[HSE06] Pt3V (No. 11), (100)-oriented surface, film thickness 9.4 Å: work function = 5.40 eV
[SevenNet-l3i5 (machine-learned potential)] Zr2Ge (P-62m): bulk modulus = 116 GPa
[PBEsol] Ni2PdCoFe4 (No. 107): formation energy = -0.01 eV per atom
[HSE12] Ru2Zr3Si4 (No. 12), (010)-oriented surface, film thickness 4.0 Å: calculated band gap = 0.00 eV
[HSE06] Sr3MgIn2 (P4/mmm) (remark: doubtful: it includes the strain energy of another functional's geometry): formation energy = -0.32 eV per atom
[MACE-MPA-0 (machine-learned potential)] Al3Cu2PtZr3 (No. 189): elastic constant C44 = 74.63 GPa, Poisson's ratio (Hill average) = 0.295, longitudinal speed of sound in a polycrystal = 5.094 km/s, transverse speed of sound in a polycrystal = 2.747 km/s, elastic Debye temperature = 353.2 K
[PET-OMat-S (machine-learned potential)] ordered Al0.5Ga0.5P0.25As0.5Sb0.25 (No. 1): volume = 24.4 Å³ per atom
[PBEsol] MgHf2Ni4Al (P-3m1), (10-10) surface, 10.7 Å film: work function = 3.95 eV
[HSE06] Rb2AgRhCl6 (Fm-3m): calculated smallest direct gap = 2.160 eV
[PET-OMat-S (machine-learned potential)] CoRhNb2 (No. 123): volume = 15.1 Å³ per atom
[HSE06] GaAlCaB2O7 (No. 161): calculated band gap = 6.22 eV
[BEEF-vdW] Sn3K2Te5 (No. 12), (100)-oriented surface, film thickness 20.4 Å: ionization energy = 4.15 eV
[HSE06] ordered In0.5Ga0.5S0.5Se0.5 (No. 31): calculated widest gap near the Fermi level = 1.867 eV, calculated gap between filled and empty levels = 1.867 eV
[HSE06] MgSiPAs (Cc): electron effective mass = 0.34 electron masses
[BLYP] ordered W0.5Mo0.5S1.5Se0.5, 2D sheet (remark: doubtful): ionization energy = 5.64 eV
[LDA] InAu2 (No. 140), (101)-oriented surface, film thickness 13.6 Å (remark: doubtful: it includes the strain energy of another functional's geometry): surface energy = 1.02 J/m²
[LDA] Sr6Se2TeS3 (Cm) (remark: doubtful: it includes the strain energy of another functional's geometry): formation energy = -2.26 eV per atom
[r2SCAN] MoRu (C2), (100) surface, 3.5 Å film: mean distance to the nearest neighbour = 2.384 Å, distance between the film's outermost nuclei = 2.121 Å, shortest distance between two atoms = 2.309 Å
[HSE06] HgBa2As2 (No. 36): volume = 32.6 Å³ per atom
[MS-B86bl] InAuPd (No. 166), (11-20)-oriented surface, film thickness 4.4 Å: work function = 4.29 eV
[PBEsol] Hf4Ti3C3N4 (R3m): density of states within about 0.4 eV of the Fermi level = 0.304 states/eV per atom
[PET-OMat-S (machine-learned potential)] CaZrV2O8 (I-4m2): volume = 13.1 Å³ per atom
[r2SCAN+rVV10] Cu5Ge (Cmmm), neutral Cu-on-Ge antisite, 36-atom cell: density of states within about 0.4 eV of the Fermi level = 0.307 states/eV per atom
[r2SCAN+SOC] Y2SrS3 (No. 164), (11-20)-oriented surface, film thickness 7.9 Å (remark: doubtful: it includes the strain energy of another functional's geometry): surface energy = 1.08 J/m²